formula  case  functional  remark  ¹⁷O C_Q [MHz]  asymmetry parameter of the nuclear quadrupole interaction
amorphous InGaZnO4 with a low mass density of 5.53 g cm⁻³  O atom (bonded to 1 In and 3 Zn; 3.70 Å from the defect) at an O vacancy holding one H (charge -1; as H on metal; the missing O was bonded to 2 In and 1 Ga; nearest metals In at 1.9 Å, Ga at 1.9 Å, In at 2.1 Å, Zn at 3.9 Å and Zn at 3.9 Å)  DFT (r2SCAN)  such values missed their lab check; a learned potential made the glass; metals trap two of the electrons, and in HSE06 such forms are almost never as stable as charge +1  2.19  0.71